First-principles data

CeMnFeGe2 [I-4m2, no. 119] / r2SCAN meta-GGA / net magnetic moment μ: 1.22 μB per atom
Na2SnF6 [P-31m] / MS-B86bl / mean atomic volume: 14.7 Å^3/atom
Ga4AlP5 [I-4m2], at 6 GPa / r2SCAN meta-GGA (remark: doubtful) / real part of the complex refractive index at 193 nm: 1.797
WPt2Al4 [R-3m, no. 166] / vdW-DF2 (remark: doubtful: it includes the strain energy of another functional's geometry) / ΔH_f: -0.57 eV atom⁻¹